Compound & Symmetry & System & Method & Result \\
\hline
Pb$_{2}$ZrNbO$_{6}$ & P4/mmm & -1.2% uniaxial deformation along [100] & GGA-PBE & DOS within ~0.2 eV of E$_{F}$ 0.396 states/eV per atom \\
TaTiSi2 & Cmmm & -2% biaxial strain in the (001) plane & GGA-PBE & DOS within ~0.2 eV of E$_{F}$ 0.542 states/eV per atom; elastic strain energy 7.968 meV/atom; average of the two in-plane principal stresses (tension taken as positive) -3.923 GPa \\